DFT results

Q: What does rVV10 give for Cd2MnI5Cl (Cm, no. 8) (remark: doubtful)?
A: The hole effective mass (harmonic mean over directions) is 0.725 m_0.

Q: What does HSE06 give for CdHg5Te6 (P31m) (remark: doubtful: the gap is so narrow that the bands may be inverted)?
A: The hole effective mass (harmonic mean over directions) is 0.092 m_0.

Q: What does r²SCAN give for ordered Mg0.5Hg0.5S (R3m, no. 160)?
A: The hole effective mass (harmonic mean over directions) is 0.353 m_0.

Q: What does LDA give for Be2AuGaSe4 (I-42m, no. 121)?
A: The hole effective mass (harmonic mean over directions) is 0.241 m_0.

Task: estimate the r²SCAN result for Ca2Ga4SO7 (R3m, no. 160).
Answer: hole effective mass (harmonic mean over directions) 0.878 m_0

Task: estimate the PBEsol result for In2Al2SbAs3 (Cm) (remark: doubtful: the gap is so narrow that the bands may be inverted).
Answer: hole effective mass (harmonic mean over directions) 0.086 m_0

Q: What does LDA give for LaSeCl (Pmmn, no. 59) (remark: doubtful)?
A: The hole effective mass (harmonic mean over directions) is 0.592 m_0.

Q: What does BEEF-vdW give for K6Au4BrCl (I4/mmm, no. 139)?
A: The hole effective mass (harmonic mean over directions) is 0.315 m_0, the arithmetic mean of the Voigt and Reuss shear moduli is 8.26 GPa, the Young's modulus E in the Hill approximation is 20.99 GPa, the elastic stiffness c11 is 25.41 GPa and the elastic stiffness c12 is 11.89 GPa.

Q: What does PBEsol give for Al2B4N3P3 (C222) (remark: doubtful: the gap is so narrow that the bands may be inverted)?
A: The hole effective mass (harmonic mean over directions) is 0.533 m_0.

Q: What does mTASK give for MgAs2 (I4122, no. 98)?
A: The hole effective mass (harmonic mean over directions) is 0.465 m_0.

Q: What does rVV10 give for PbHgBr2I2 (C2/m, no. 12) (remark: doubtful)?
A: The hole effective mass (harmonic mean over directions) is 0.627 m_0.

Task: estimate the PBEsol result for ZnBi2SnO6 (R3, no. 146).
Answer: hole effective mass (harmonic mean over directions) 2.055 m_0, arithmetic mean of the Voigt and Reuss shear moduli 29.43 GPa, Young's modulus E in the Hill approximation 80.45 GPa, elastic stiffness c11 192.4 GPa and elastic stiffness c12 124.1 GPa

Q: What does PBEsol give for Li3GaP2O8 (C2/m, no. 12)?
A: The hole effective mass (harmonic mean over directions) is 1.869 m_0, the arithmetic mean of the Voigt and Reuss shear moduli is 55.87 GPa, the Young's modulus E in the Hill approximation is 141.7 GPa, the VRH Poisson's ratio is 0.268 and the polycrystalline longitudinal sound velocity is 7.080 km s⁻¹.

Task: estimate the r²SCAN result for K4GaBr5 (I4, no. 79).
Answer: hole effective mass (harmonic mean over directions) 1.241 m_0

Q: What does LAK give for Pb2SnSTeSe (Imm2, no. 44)?
A: The hole effective mass (harmonic mean over directions) is 0.260 m_0.

Task: estimate the SCAN result for Sn2HfSiO6 (R3, no. 146).
Answer: hole effective mass (harmonic mean over directions) 0.471 m_0

Q: What does PBEsol give for SnPb4SeTe4 (C2/m, no. 12) (remark: doubtful: the gap is so narrow that the bands may be inverted)?
A: The hole effective mass (harmonic mean over directions) is 0.091 m_0.

Q: What does PBEsol give for LiCaAs (P4/nmm) (remark: doubtful)?
A: The hole effective mass (harmonic mean over directions) is 2.346 m_0.

Q: What does LDA give for CsNa2SbSe4 (I-42m, no. 121)?
A: The hole effective mass (harmonic mean over directions) is 2.867 m_0.

Task: estimate the r²SCAN result for Sc4Se4TeS (C2/m).
Answer: hole effective mass (harmonic mean over directions) 0.352 m_0, highest Γ-point phonon frequency of the simulation cell 306.3 cm-1 and ΔE_mix vs. Immm Sc2Se2Te and Immm Sc2Se2S 28.07 meV atom⁻¹

Q: What does N12 give for Mg2CdZn3S6 (P3m1, no. 156) (remark: doubtful)?
A: The hole effective mass (harmonic mean over directions) is 0.673 m_0.

Task: estimate the r²SCAN+D3(BJ) result for Rb2CdF2Br2 (I4/mmm, no. 139) (remark: doubtful).
Answer: hole effective mass (harmonic mean over directions) 2.065 m_0

Q: What does PBEsol give for LiSrBi (P4/nmm, no. 129)?
A: The hole effective mass (harmonic mean over directions) is 0.150 m_0, the arithmetic mean of the Voigt and Reuss shear moduli is 22.47 GPa, the Young's modulus E in the Hill approximation is 54.64 GPa, the elastic stiffness c11 is 69.20 GPa and the elastic stiffness c12 is 12.65 GPa.

Task: estimate the PBEsol result for K4PdPtH4 (Cmmm, no. 65) (remark: doubtful).
Answer: hole effective mass (harmonic mean over directions) 0.457 m_0